First-principles data

Crystal  Space group  System  Method  Remark  Result
Lu2CN2O2  P63/mmc, no. 194  -  PBEsol  -  static dielectric constant 12
La2Fe2O3S2  I4/mmm  +1.2% uniaxial strain along [110]  r2SCAN  doubtful: the average over energy may be far from the value at the Fermi level itself, and can even change the other way  density of states within about 0.2 eV of the Fermi level 0.262 states/eV per atom
CoAsO4  P2/m, no. 10  -  rev-vdW-DF2  -  volume 11 Å³/atom
Mn6CN2  P-31m  -  PBEsol+DMFT  -  largest lasting moment of a d shell in the paramagnet 1.570 μB; largest instantaneous moment of a d shell 2.481 μB; mass enhancement of the quasiparticles 3.521
Sc4PdNi3  R-3m  -1% biaxial strain in the (0001) plane  MACE-MPA-0 (machine-learned potential)  -  volume 16 Å³/atom
MgSe2  P-3m1, no. 164  -  MACE-MPA-0 (machine-learned potential)  doubtful: it includes the strain energy of another functional's geometry  formation energy -0.4 eV/atom
C6H8O4  P-1  -  LDA  doubtful: it includes the strain energy of another functional's geometry  formation energy -0.6 eV/atom
N  P42/mnm  -  rev-vdW-DF2  doubtful  hole mass (harmonic mean over directions) 5.280 m_e
C26H12Cl4GaSe14  P21/m, no. 11  on the lattice of C26H12Cl4GaS14  r2SCAN+D3(BJ)  -  mean distance to the nearest neighbour 1.444 Å; mean distance from the Se site to its first shell of neighbours 1.875 Å
Nb2Mo2AgCu3  P4mm, no. 99  -0.8% biaxial strain in the (001) plane  PBEsol  -  density of states within about 0.2 eV of the Fermi level 0.797 states/eV per atom; energy relative to the unstrained cell 2.128 meV/atom; mean in-plane stress, positive in tension -2.488 GPa
ordered Bi2S0.5Se0.5Te2  R3m, no. 160  +2% uniaxial strain along [11-20], other dimensions held  HSE06  -  calculated smallest direct gap 0.471 eV
InAl5As4P2  P3m1, no. 156  -  r2SCAN  -  volume 23 Å³/atom